DFT results

When barium strontium arsenide (Ba₂SrAs₂) [P3̄m1] is calculated with PBEsol, the bulk modulus is 34 GPa.

We ran PET-OMAD-S (machine-learned potential) on YAgSeS [Cm] and found that its bulk modulus is 48 GPa.

When C54 RuAl₂ is calculated with PBEsol, the bulk modulus is 180 GPa.

When titanium vanadium ruthenium nitride (TiV₂RuN₄) [P3̄m1] is calculated with SevenNet-0 (machine-learned potential), the bulk modulus is 310 GPa.

When NaMgBN₂ [I4̄m2] is calculated with PET-OMAD-S (machine-learned potential), the bulk modulus is 69 GPa.

When ordered Pb₂CdSe₂.₅Te₀.₅ [P3̄m1] is calculated with PET-MAD-S 1.6 (machine-learned potential), the bulk modulus is 50 GPa.

When CdZr₂Al intermetallic [P4/mmm] is calculated with BEEF-vdW, the bulk modulus is 91 GPa.

When TaNb₂Au₆Al₃ intermetallic [Cmmm] is calculated with PBEsol, the bulk modulus is 174 GPa.

When cesium gallium selenide (CsGaSe₂) [C2/c] is calculated with PBEsol, the bulk modulus is 14 GPa.

When Sr3S2Se [P-3m1] is calculated with PET-OMat-S (machine-learned potential), the bulk modulus is 45 GPa.

We ran PBEsol on Ta₄Mo intermetallic [R3̄m] and found that its bulk modulus is 221 GPa.

When Li₂ScBO₄ [I4̄] is calculated with SevenNet-0 (machine-learned potential), the bulk modulus is 92 GPa.

When hafnium ruthenium silicide (HfRu₂Si₂) [I4/mmm] is calculated with SevenNet-0 (machine-learned potential), the bulk modulus is 166 GPa.

When TiCrRu2Ir4 [P4/mmm] is calculated with PET-OMat-S (machine-learned potential), the bulk modulus is 275 GPa.

We ran PET-MAD-S 1.6 (machine-learned potential) on ordered Mg₀.₅Zn₀.₅SnTe₂ [C2/m] and found that its bulk modulus is 44 GPa.

When Sr₂CuNi₂ intermetallic [Immm] is calculated with PBEsol, the bulk modulus is 54 GPa.